Calculations on the reaction OctSH → C8H17S* + H* (by S-H scission, opening one of the surface's Si-O bonds; OctSH = 1-octanethiol) on methyl-functionalized amorphous SiO2 (model of SiOCH) with 2.8 Si-CH3/nm² and 1.4 OH/nm² (2.90 nm² cell, gas at 10 Pa) with transition-state theory on HSE06-D3(BJ)//r2SCAN+rVV10 (remark: r2SCAN+rVV10 missed its lab check on sticking probabilities; one patch of a glass that a learned potential made; the product can fall back, so it assumes a further step that takes 1 s; the slab may have a lower form) yield a log10 of net reaction events per site per second at 150 °C, disregarding competing reactions of -8.3, a log10 of net reaction events per site per second at 250 °C, disregarding competing reactions of -9.6, a log10 of net reaction events per site per second at 350 °C, disregarding competing reactions of -10.5 and a log10 of net reaction events per site per second at 450 °C, disregarding competing reactions of -11.2.

With transition-state theory on HSE06-D3(BJ)//r2SCAN+rVV10, we obtain for the reaction N-H* + HfCp(OMe)3 → N-Hf(C5H5)(OMe)2* + MeOH (HfCp(OMe)3 = (cyclopentadienyl)trimethoxohafnium) at a full inhibitor layer of acetylacetone (enol) (bound by Hacac + NH2* → C5H7O2* + NH3; 3.4 per nm²), less one molecule per cell, on a-Si3N4 with 4.3 NH2/nm² and 4.3 NH/nm² (1.16 nm² cell, gas at 10 Pa) (remark: not checked against measurements; its edge-sharing tetrahedra may be unusually reactive; one patch of a glass that a learned potential made; the slab has a lower form; with estimated vibrations) a log10 of net reaction events per site per second at 150 °C, disregarding competing reactions of -19.2, a log10 of net reaction events per site per second at 250 °C, disregarding competing reactions of -16.7 and a log10 of net reaction events per site per second at 350 °C, disregarding competing reactions of -15.0.